Task: estimate the r²SCAN shifted to the HSE06 gap result for Ba2ScGaO5 [Imma].
Answer: direct absorption edge (α = 1 μm⁻¹) 4.79 eV, calculated excess of the optical onset over the energy gap 0.37 eV, direct absorption edge (α = 10 μm⁻¹) 5.73 eV, α_direct at λ = 589 nm 0.00 per μm and theoretical maximum power conversion efficiency of a 0.5 μm thick solar cell from direct absorption 0.0 %

Q: What does HSE give for Sr3Al2As4 [C2/c]?
A: The calculated direct gap E_g^dir is 1.78 eV and the calculated band gap with SOC is 1.75 eV.